First-principles data

crystal & system & theory & remark & IR intensity per cell from the dynamic dipole normal to the surface [km/mol] \\
\hline
α-cristobalite SiO2(101) with a single-silanol density of 4.9 nm⁻² & band of the Si-O stretch of OH bonded to Si (mixed with the motion of the slab's own bonds; the lower in wavenumber of 2 such; one mode per cell) at the reacting site before the step Hf-O-H* + SiMe3(NMe2) → Hf-O-SiMe3* + HNMe2 (earlier: HfCl4 binds at O-H and loses Cl as HCl, then H2O replaces the grafted group's Cl with OH, releasing HCl (three times)), 1.6 nm² per periodic cell & r2SCAN+rVV10 & not checked against measurements & 58 \\